First-principles data

compound  system  method  remark  result
a-In-Ga-O (cation ratio In:Ga = 1:5)  O atom (neighbours Ga at 1.87 Å (which has 4 O), Ga at 1.93 Å (4 O), Ga at 1.95 Å (5 O); 2.26 Å from the defect) at an O vacancy (charge 0; the missing O was bonded to 1 In and 2 Ga; nearest metals Ga at 1.6 Å, Ga at 2.1 Å, In at 2.2 Å, Ga at 3.0 Å and Ga at 3.3 Å), 1 eV broadening, energy scale calibrated to ZnO's measured peak  LAK with a full core hole on r2SCAN geometries  such values missed their lab check; a learned potential made the glass  O K-edge absorption onset at a cross section of 0.25 Mb 532.40 eV; center of mass of the O K-edge XAS spectrum between 528 and 548 eV 538.95 eV; O K-edge NEXAFS peak position (1st of 3) 534.6 eV; O K-edge photoabsorption peak location (no. 2 of 3) 540.2 eV; photon energy at the 3rd of 3 O K-edge absorption maxima 542.7 eV
amorphous In-Ga-Zn oxide (In:Ga:Zn = 1:4:1)  O atom (neighbours Zn at 1.89 Å (which has 4 O), In at 2.01 Å (5 O), In at 2.12 Å (6 O)), defect-free, quenched sample 5, 1 eV broadening, energy scale calibrated to ZnO's measured peak  LAK with a full core hole on r2SCAN geometries  such values missed their lab check; a learned potential made the glass  O K-edge absorption onset at a cross section of 0.25 Mb 531.34 eV; center of mass of the O K-edge XAS spectrum between 528 and 548 eV 538.40 eV; O K-edge NEXAFS peak position (1st of 4) 533.4 eV; O K-edge photoabsorption peak location (no. 2 of 4) 537.0 eV; photon energy at the 3rd of 4 O K-edge absorption maxima 541.4 eV; 4th peak energy in O K-XANES (of 4 peaks) 547.0 eV